Computed values

KPa3O8 (R-3m) by r2SCAN+rVV10 -> V/N 14 Å^3/atom
monoclinic Al3MoO6 (P21/m) by r2SCAN+U -> site magnetic moment (max.) 1.66 μB, μ_0M_s 0.00 T, energetic preference for ferromagnetism over the lowest-lying alternative ordering -183 meV per magnetic atom
monoclinic Cu2Nb7TcO20F (Cm) by r2SCAN -> site magnetic moment (max.) 1.57 μB, μ_0M_s 0.00 T, energetic preference for ferromagnetism over the lowest-lying alternative ordering -4 meV per magnetic atom
hexagonal W2AlC (P63/mmc) by r2SCAN (remark: the magnetic order is undecided) -> net spin moment 0.2 μB per atom
orthorhombic ScCoSi (Pnma) by r2SCAN -> shear modulus of elasticity 69 GPa, elastic modulus 175 GPa
orthorhombic CoWTe4 (Pmn21) by r2SCAN (remark: the magnetic order is undecided) -> net spin moment 0.1 μB per atom
orthorhombic Ti2Ta14WSi4B18 (Cmmm) by r2SCAN -> crystallographic density D_x 12.05 g/cm3, energy relative to competing phases 35 meV per atom, cohesive energy (E_coh) 7.44 eV atom⁻¹, density of states at the Fermi energy 0.19 per eV per atom
Ti2Co2GeTe (P-4m2) by r2SCAN -> bulk modulus B_0 160 GPa
hexagonal Mg15Be3Al2 (P-6m2) by r2SCAN -> V/N 20 Å^3/atom
SrNbO3F (Pna21) by r2SCAN -> V/N 14 Å^3/atom
monoclinic RbZn4SbTe3O16 (P2/m) by PBEsol -> crystallographic density D_x 5.43 g/cm3, energy relative to competing phases 55 meV per atom
Mg4HfTi3N8 (P2/m) by an optimally tuned hybrid (PBE-based) -> tuned fraction of short-range exact exchange 18.2 %, Wannier function spread (tuning orbital) 1.73 Å²